harmonic transition-state theory on rev-vdW-DF2 run on reaction Al(acac)Cl* → AlCl* + acac* on Al-terminated NiAl(100), acac: acetylacetonate (remark: this method missed its lab check on barriers; the saddle has no imaginary mode on a rigid slab) finished: log10 k_fwd (s⁻¹) at 200 °C = 3.4, log10 k_fwd (s⁻¹) at 300 °C = 5.2, log10 k_fwd (s⁻¹) at 400 °C = 6.5, 300 °C reverse rate constant per site at unit coverages, log10(k/s⁻¹) = 5.6
binary-encounter-Bethe (BEB) theory on Hartree-Fock orbitals with an ωB97M-V threshold run on gaseous Te(NH2)2, name: diamidotellurium (remark: this method missed its lab check) finished: maximum total EI cross section = 10.1 Å²
optB88-vdW//rev-vdW-DF2 run on bond-breaking step MoI4* → MoI3* + I* on oxygen-precovered molybdenum (110), 10.7 O nm⁻², periodic surface cell of 1.12 square nanometres (remark: the same calculation in rev-vdW-DF2 missed its lab check on clean surfaces' barriers; the layer rearranges into a higher form than its reference, and a lower one may exist; it may split as it lands; the layer has a lower arrangement that the search missed; the saddle has no imaginary mode on a rigid slab) finished: activation energy from the adsorbed reactant = 0.85 eV
r2SCAN meta-GGA run on Si(110) with an on-top H monolayer (one per top Si) plus an additional 4.8 HCl per nm², recoil ejection of H from the surface, PKA: H with 1 H–Si bond to the surface, depth from topmost atom: 0.81 Å, direction: outward normal, cell: 1.25 nm², temperature: 0 K finished: hydrogen–silicon bond length to the surface before the kick = 1.48 angstrom, net Bader charge of the kicked hydrogen atom prior to recoil = -0.62 e
r2SCAN molecular dynamics run on fluorinated monoclinic HfO2(-111), with 18.3 F per nm², one impact of a neutral 50 eV Ar atom, incident along the normal, aimed at a point 0.1 Å from the highest Hf atom, on a line that passes 0.54 Å from F 1.8 Å above the top and 0.10 Å from Hf at the top, slab at 0 K, depths below the host's highest atom, negative above it (remark: one trajectory, not a mean) finished: projectile–nearest-atom separation at 27.5 fs = 1.97 angstrom, projectile–nearest-atom separation at 38.2 fs = 2.00 angstrom, projectile–nearest-atom separation at 70.2 fs = 2.49 angstrom, projectile–nearest-atom separation at 100.7 fs = 3.18 angstrom, projectile–nearest-atom separation at 121.2 fs = 3.01 angstrom, projectile–nearest-atom separation at 152 fs = 3.67 angstrom
r2SCAN meta-GGA run on amorphous Ga-Zn mixed oxide with a molar Ga-to-Zn ratio of 2:1, H atom (neighbours Ga at 1.56 Å (which has 3 O); nearest O at 2.60 and 2.62 Å) at an O vacancy holding one H (charge -1; as H on metal; the missing O was bonded to 3 Ga; nearest metals Ga at 1.2 Å, Ga at 1.8 Å, Ga at 2.8 Å, Ga at 2.9 Å and Zn at 3.5 Å) (remark: such values missed their lab check, which had only other elements; a learned potential made the glass; metals trap two of the electrons) finished: ²H quadrupolar coupling constant (C_Q) = 0.078 MHz, ηQ = 0.03
rev-vdW-DF2//r2SCAN+rVV10 run on (01-12)-oriented InF3 surface, reaction In* + F* + Hdmae(g) → In(dmae)* + HF(g) (dmae = 2-dimethylaminoethoxide) at a top In atom (originally bonded to 6 F), in-plane supercell area: 1.17 nm2 (remark: not checked against measurements) finished: reaction energy of the ligand uptake step = -0.79 eV
HSE06 on r2SCAN+rVV10 geometries run on Mg+Sn co-substituted rocksalt GaN (cation-site fractions: 12.5% Mg, 12.5% Sn), relaxed lattice parameters and positions (zero stress), one Ga36Mg6Sn6N48 SQS, no configurational averaging (remark: this method missed its lab check) finished: theoretical band gap (counting any defect levels) = 2.11 eV
r2SCAN meta-GGA run on zinc-blende ZnS (F-43m), He migration by the interstitial mechanism, path: the lowest for long-range travel, charge 0 (remark: not checked against measurements) finished: lowest principal component of the activation elastic dipole tensor, transition state minus the orientation average of the ground state (positive if the crystal expands) = -2.2 eV, intermediate principal value of the saddle-point elastic dipole tensor relative to the orientation-averaged ground state (positive = expansive) = 2.9 eV, largest principal value of the saddle-point elastic dipole tensor relative to the orientationally averaged ground-state dipole tensor (positive for lattice expansion) = 2.9 eV
r2SCAN on HSE06 geometries run on hexagonal lanthanum sesquioxide (P-3m1), yttrium–yttrium defect pair (YLa–YLa), q = -1, S = 1/2, approximately C1 symmetry (remark: the defect's images may have set the spin's place) finished: total lanthanum spin population = 0.50 electrons, total oxygen spin population = 0.46 electrons, total yttrium spin population = 0.04 electrons
r2SCAN meta-GGA run on Al on Ti's site in amorphous Ti42Si8N50, mean over sites (remark: not checked against measurements; a learned potential made the glass; only 2 sites gave a value; sites were chosen for an easy hop of the host's atom) finished: energy gained on bringing a Ti vacancy from far away to a neighbouring site = 0.15 eV, activation energy offset from titanium self-diffusion by vacancy hopping (migration energy difference minus vacancy binding energy) = -0.61 eV
binary-encounter-Bethe (BEB) theory on G0W0 levels//ωB97X-D3(BJ) run on gaseous FeBr2(CO)2, name: dibromodicarbonyliron (remark: not checked against measurements) finished: electron collisional ionisation rate coefficient in a Maxwellian plasma with kT_e = 2 eV = 5.6e-16 m³/s, electron collisional ionisation rate coefficient in a Maxwellian plasma with kT_e = 3 eV = 4.3e-15 m³/s, electron collisional ionisation rate coefficient in a Maxwellian plasma with kT_e = 5 eV = 2.6e-14 m³/s, electron collisional ionisation rate coefficient in a Maxwellian plasma with kT_e = 10 eV = 1.2e-13 m³/s
HSE06 on r2SCAN geometries run on In2O3 (Ia-3) doped with boron to 9.5×10²⁰ cm⁻³ (3.12% of the indium sites), neutral dopants periodically arranged on sites of symmetry 1 with 6-fold oxygen coordination, undoped lattice constants from r2SCAN, SOC omitted (remark: not checked against measurements; another form is close in energy, and other methods may prefer it) finished: conduction-band velocity normalised to the undoped value, after correction for supercell folding, at the energy to which one electron per dopant would fill the band = 0.97, conduction-band unfolding weight at the nominal Fermi energy for one electron per impurity = 92 %, boron admixture in the conduction band at the level reached if each dopant gave one electron = 0.3 %, projected weight of the undoped conduction band on the atom to be replaced, at the level one electron per dopant would reach = 1.6 %
r2SCAN+rVV10 run on pristine AlN(10-10), band of the rock of CH3 bonded to N (the higher in wavenumber of 2 such; 4 modes per cell) at the reacting site after the step Hf(NMe2)4 → Hf(NMe2)3* + NMe2*, slab model with a cell area of 0.9 nm² (remark: the product may have lower forms) finished: position of the band's lowest-lying mode in the harmonic approximation = 1223 cm^-1, harmonic wave number of the uppermost mode in the band = 1275 cm^-1, band position in the harmonic approximation with the electric vector perpendicular to the surface = 1268 cm^-1, harmonic wavenumber for an electric field parallel to the surface = 1250 cm^-1
r2SCAN ΔSCF on HSE06 geometries run on a-Al2O3 on a-SiO2, O atom (bonded to 1 Si at 1.69 Å and 2 Al at 1.85 to 1.94 Å; 4.7 Å from the defect's centre; 0.8 Å into the amorphous Al2O3 from the interface) at an O vacancy (charge +1; spin moment 1 μB; 2.6 Å into the amorphous Al2O3 from the interface) in a stack (remark: atoms' shifts narrowly missed their lab check; one small model of the interface; the mean of any spin-split line) finished: O 1s BE shift (reference: mean peak position inside the amorphous Al2O3, defect absent) = 1.82 eV
G0W0@ωB97X-D3(BJ)//ωB97X-D3(BJ) run on gaseous GaMe2(NMe3), name: dimethyl(trimethylamine)gallium (remark: not checked against measurements) finished: binding energy of occupied level 1 counted down from the HOMO, degenerate levels counted once = 5.9 eV, binding energy of occupied level 2 counted down from the HOMO, degenerate levels counted once = 8.8 eV, binding energy of occupied level 3 counted down from the HOMO, degenerate levels counted once = 9.2 eV, binding energy of occupied level 4 counted down from the HOMO, degenerate levels counted once = 10.0 eV, binding energy of occupied level 5 counted down from the HOMO, degenerate levels counted once = 12.7 eV, binding energy of occupied level 6 counted down from the HOMO, degenerate levels counted once = 13.0 eV
r2SCAN+rVV10 run on Zr-site-substituted SrZrO3 in the perovskite structure (4 Hf per 8 f.u.), stress-free P-1 structure, one SQS configuration (remark: not checked against measurements) finished: average distance from Sr to its bonded neighbors = 2.679 angstrom, shortest Sr–X bond (X = any bonded atom) = 2.502 angstrom, ECoN(Sr) = 8, Δr_max(Sr) from the ideal site = 0.18 angstrom, average distance from Zr to its bonded neighbors = 2.094 angstrom, shortest Zr–X bond (X = any bonded atom) = 2.090 angstrom
G0W0@ωB97X-D3(BJ)//ωB97X-D3(BJ) run on gaseous CaI2, name: calcium diiodide (remark: not checked against measurements) finished: binding energy of occupied level 2 counted down from the HOMO, degenerate levels counted once = 9.9 eV, binding energy of occupied level 3 counted down from the HOMO, degenerate levels counted once = 10.8 eV, binding energy of occupied level 4 counted down from the HOMO, degenerate levels counted once = 20.1 eV
B3LYP-D4/C-PCM run on first transition state in the aqueous cleavage of the Si-O bond of Si(OH)3-OPO(OH)2 (a cluster model of phosphosilicate glass) by F⁻ with NH4⁺, 3 further explicit waters, etchant at 1 mol/L, its parts already together, associative path; at this point: Si-F forms finished: Si–O_LG distance (LG: leaving group) = 1.653 angstrom, imaginary-mode frequency νi (magnitude) = 178 cm^-1, Si-F distance (forming bond) = 2.238 angstrom, entering group–reaction centre–leaving group angle = 82 degrees
optB88-vdW//rev-vdW-DF2 run on the reaction Ru(C6H6)(tmm)* → Ru(cyclo[CCHCHCHCHCH])(tmm)* + H* on Ru(0001) precovered with 7.5 CO per nm², 1.59 nm² cell, tmm: trimethylenemethane (remark: the same calculation in rev-vdW-DF2 missed its lab check on clean surfaces' barriers; any barrier to entering the layer is left out) finished: ETS − E(gas-phase reactant) = -0.81 eV
r2SCAN meta-GGA run on amorphous Ga-Zn mixed oxide with a molar Ga-to-Zn ratio of 5:1, Ga atom (neighbours O at 1.77, 1.85, 1.89 and 1.94 Å; nearest metal Ga at 2.79 Å; 2.57 Å from the defect) at an O vacancy (charge +2; the missing O was bonded to 3 Ga; nearest metals Ga at 1.6 Å, Ga at 2.2 Å, Ga at 2.6 Å, Ga at 3.3 Å and Ga at 3.4 Å) (remark: not checked against measurements; a learned potential made the glass; includes a lasting rearrangement of the glass; without the cell's charged background, about 0.2 eV higher per unit of positive charge; with the core hole its sign may differ) finished: initial-state contribution to the Ga 1s binding energy shift from the average over Ga atoms in the defect-free film = 0.33 eV, defect-induced initial-state shift in the Ga 1s binding energy of the same atom = -0.33 eV
r2SCAN meta-GGA run on amorphous In-Zn mixed oxide with a molar In-to-Zn ratio of 2:1, Zn atom (neighbours O at 1.92, 1.94 and 2.02 Å; H at 1.62 Å; nearest metal Zn at 2.61 Å; 1.62 Å from the defect) at interstitial H (charge -1; as H on metal; nearest metals Zn at 1.6 Å, Zn at 1.7 Å, In at 2.9 Å, In at 3.3 Å and Zn at 3.6 Å) (remark: such values missed their lab check; a learned potential made the glass; usually not the lowest form at this charge; includes a lasting rearrangement of the glass) finished: ⁶⁷Zn quadrupolar coupling constant C_Q = 13.6 MHz, ηQ = 0.39
B2GP-PLYP-D3(BJ)//ωB97X-D3(BJ) run on gas-phase dissociation PdCl2(cod) → PdCl(cod) + Cl, cod: 1,5-cyclooctadiene (remark: not checked against measurements) finished: dissociation energy at 0 K = 3.02 eV
HSE06 hybrid DFT run on HfSiO4 (hafnium(IV) silicate) (I4_1/amd), fluorine–titanium defect pair (FO–TiHf), charge -1, spin 1, about Cs symmetry, nucleus: Si with 4 O at 1.61 to 1.64 Å, 3.61 Å from the atom with the most spin (remark: the isotropic part lacks core polarization) finished: smallest-magnitude principal value of the ²⁹Si hyperfine tensor = -1.77 MHz, median-magnitude eigenvalue of A(²⁹Si) = -2.16 MHz, largest-magnitude principal component of A(²⁹Si) = -2.89 MHz